Crystal; Symmetry; Method; Remark; Result
Ti4Ru intermetallic; I4/m; DFT-PBEsol; without LO-TO splitting; highest zone-center phonon frequency 288 cm-1
scandium aluminum nitride ScAl2N3; Imm2; DFT-r2SCAN; -; formation energy -1.66 eV/atom